{"compound": "Ti₃InN", "space_group": "Pm-3m", "system": "Sn-for-Ti substitution, Sn doping level: 4.17%", "method": "r2SCAN meta-GGA", "lattice constant a [Å]": 4.212, "average nearest-neighbor distance at the 2-coordinate dopant site [Å]": 2.332, "ΔV/V (per-atom volumes) [%]": 2.253}